First-principles data

With r2SCAN, we obtain for a neutral boron interstitial (B_i) in magnesium boron nitride (Mg3BN3) (space group P63/m, No. 176) (supercell size: 28 atoms, reference: pure elements) an E_form of 4.1 eV. Calculations on an aluminum-on-beryllium substitution (Al_Be) in HgBeS2 (space group P-4m2, No. 115) (site fraction 1/8) with PBEsol yield a calculated largest Eg near the Fermi energy of 1.004 eV and a calculated gap between the highest occupied and lowest unoccupied levels of 0.000 eV. Calculations on ZrHf2SeTe5 (space group P3m1, No. 156) with vdW-DF3-opt1 (remark: doubtful: it includes the strain energy of another functional's geometry) yield a formation energy from the elements of -0.9 eV/atom. With PBEsol, we obtain for a bismuth-on-cobalt substitution (Bi_Co) in delafossite CoPdO2 (dopant: Bi, 25%) a DOS within ~0.4 eV of EF of 0.536 states/eV per atom. Calculations on a thin (110)-oriented layer of Pt2ZrSr (thickness: approx. 10 Å, indexing: ordered cell, substitution: La for outermost Sr) with TASK yield a DOS within ~0.2 eV of EF of 0.461 states/eV per atom. With PBEsol, we obtain for a strontium-on-calcium substitution (Sr_Ca) in Al4IrCaSi2 (space group P4/mmm, No. 123) (site fraction 1/4) a DOS within ~0.4 eV of EF of 0.228 states/eV per atom. With HSE03, we obtain for Ru2TaHf3 (space group P4/mmm, No. 123) a DOS within ~0.4 eV of EF of 0.527 states/eV per atom. Calculations on a palladium-on-nickel substitution (Pd_Ni) (next to 3 Cr and 9 Ni) in Ni5Cr (space group P-62m, No. 189) (site fraction 1/30) with SevenNet-l3i5 (machine-learned potential) yield a ΔE_sub of 0.5 eV. Calculations on the (010) surface of BaFeN3 (space group C2/m) (4.4 Å film) with r2SCAN (remark: doubtful: the cells may be in different spin or electronic states, so their differences needn't come from the stated change) yield an E_vac − EF of 2.4 eV. Calculations on Mg8AuAl2 (space group Immm) with MACE-MPA-0 (machine-learned potential) yield a wavenumber of the lowest-lying optical phonon at the Brillouin zone centre (negative if imaginary) of 36.22 cm⁻¹. With WC, we obtain for a neutral nickel monovacancy (V_Ni) in NiRhTi2Sb2 (space group R3m, No. 160) (supercell size: 24 atoms, reference: pure elements) (remark: doubtful: it includes the strain energy of another functional's geometry) an E_form of 0.9 eV. Calculations on ZrFe2SrO6 (1 1 0) (space group Pmn21, No. 31) (8.8 Å thick) with WC (remark: not the ground state) yield a net spin moment of 0.8 μ_B/atom.